Computed values

HfTiGe2O8 (space group I-4m2), Al_Ge (site 1 of 2), 1 in 4 by DFT (PBE) -> net spin magnetic moment per cell 0.999 μ_B, maximum local spin moment 0.129 μ_B